Task: estimate the LAK ΔSCF on r2SCAN geometries result for an O atom (neighbours Ga at 1.83 Å (which has 4 O), Ga at 1.89 Å (4 O), Ga at 1.94 Å (5 O)) in amorphous Ga2O3 (no defects, quench #6) (remark: not checked against measurements; a learned potential made the glass).
Answer: core-level O 1s binding-energy shift (relative to its element's mean in the defect-free film) 0.46 eV

Q: What does DFT-PBEsol give for Sb impurity at the bcc Mo Σ7 (321)[-111] symmetric tilt GB (solute coverage of one atom per 0.93 nm²) (remark: only its sign in r2SCAN was checked against measurements)?
A: The Rice-Wang change in the work of separation per solute atom (negative if embrittling) (solute at its most stable site on either fracture surface) is -2.26 eV.

Q: What does DFT-HSE06 give for a vacancy–Cd defect pair (VGa–CdGa) in gallium nitride (GaN) (net spin moment: 2 μB for charge +2, 1 μB for charge +1) (remark: the same atoms are lower as another defect; such values missed their lab check)?
A: The relaxation energy (charge +2, from the geometry of charge +1) is 0.68 eV, the Huang Rhys factor (charge +2, from the geometry of charge +1) is 18, the effective phonon energy (charge +2, along the +2/+1 configuration coordinate) is 33 meV, the relaxation energy (charge +1, from the geometry of charge +2) is 0.62 eV, the Huang Rhys factor (charge +1, from the geometry of charge +2) is 16 and the effective phonon energy (charge +1, along the +2/+1 configuration coordinate) is 33 meV.

Q: What does DFT-r2SCAN give for H at the Σ19 (331)[1-10] symmetric tilt grain boundary in fcc Cu (one solute atom per 1.11 nm²) (remark: not checked against measurements)?
A: The free-surface segregation energy from an interstitial site in bulk Cu (negative if bound) (solute at its most stable site on either fracture surface) is -0.84 eV.

Q: What does r2SCAN on r2SCAN+rVV10 geometries give for the reaction Al-O + H2O → Al-OH + H-O of one molecule with one Al-O bond in a-LaAlO3 (minimum over the sampled bonds of this type) (remark: the same calculation in r2SCAN+rVV10 missed its lab check on reaction energies; a learned potential made the glass; the search is unsure in glasses with a metal; the attacked bond doesn't fully break; the energy may include a settling of the glass)?
A: The reaction energy (from the free gas and the empty glass, negative if favourable) is -1.41 eV.

Q: What does PBEsol on HSE06 geometries give for substitutional Se on the N site (SeN) in beta-Si3N4 (charge +2, spin 1/2, on the N site with 3 Si at a mean 1.73 Å, about C3h symmetry, nucleus: Si with 3 N at 1.68 to 1.69 Å and 1 Se at 2.25 Å, 2.25 Å from the atom with the most spin, mean of 3 alike) (remark: the isotropic part lacks core polarization)?
A: The isotropic ²⁹Si hyperfine coupling a is 6.31 MHz and the axial ²⁹Si hyperfine coupling b (A∥ = a + 2b) is 0.24 MHz.

Task: estimate the DFT-r2SCAN result for a H–Ga defect pair (H_i–Ga_Mg) in magnesium oxide (MgO) (charge -2, C3v symmetry, local vibrational mode: the 2nd highest of 2, 2-fold degenerate).
Answer: harmonic wavenumber 1639 cm-1, harmonic wavenumber (78-site cell, one k-point) 1639 cm-1 and harmonic wavenumber (D in place of the defect's H) 1179 cm-1

Task: estimate the r2SCAN with HSE06 band edges + a polaron self-interaction correction result for substitutional Sr on the Al site (SrAl) in ordered In0.25Al0.75As (space group P-43m, #215) (ordered alloy) (remark: this method missed its lab check on levels).
Answer: zero phonon line (electron capture at charge 0) 1.54 eV, relaxation energy (electron capture at charge 0) 0.23 eV, mean phonon energy (electron capture at charge 0) 27 meV, classical barrier to nonradiative capture (electron capture at charge 0) 1.88 eV and emission width at 300 K (electron capture at charge 0) 0.27 eV

Q: What does HSE06 on r2SCAN geometries give for a Ga atom (bonded to 5 O; 3.74 Å from the defect) at an O vacancy with one H 3.6 Å away (charge -1; as H on metal; the missing O was bonded to 3 In; the metals nearest to the vacant site are Ga at 1.7 Å, In at 1.7 Å, In at 2.3 Å, In at 3.1 Å and In at 3.1 Å) in amorphous mixed oxide of indium, gallium and zinc in the atomic proportions 3:1:1 (remark: such values missed their lab check; a learned potential made the glass; it may ionize in a larger cell; metals trap two of the electrons, and in HSE06 such forms are almost never as stable as charge +1; the sign means little, as η is near 1)?
A: The quadrupole coupling C_Q of ⁷¹Ga is -18.0 MHz.

Q: What does B3LYP-D4/C-PCM give for the fourth transition state in the aqueous cleavage of the Si-H bond of SiF3-H by HF2⁻ with NH4⁺ (3 further explicit waters, etchant at 1 mol/L, its parts already together, associative path; at this point: Si-F forms and H transfer)?
A: The Si-H distance (bond to the leaving group) is 1.476 Å, the magnitude of the imaginary frequency is 89 cm-1, the Si-F distance (forming bond) is 2.375 Å and the angle between the forming bond and the bond to the leaving group is 78 degrees.

Q: What does r2SCAN+rVV10 give for S-covered TiN(100) at a coverage of 11.2 S atoms/nm², starting from the clean surface (lateral cell area of 0.71 nm²) (remark: a rebuilt layer, which a real surface needn't reach)?
A: The work function is 6.19 eV and the change in work function from the unmodified surface is 3.39 eV.

Task: estimate the HISS result for substitutional Fe on the Y site (FeY) in cubic Y2O3 (space group Ia-3, #206) (6-fold O-coordinated Y site, mean distance 2.28 Å, total magnetic moment 3 μB for q = +2 and 4 μB for q = +1) (remark: such values missed their lab check).
Answer: vertical emission energy if radiative (electron capture at charge +2) 4.32 eV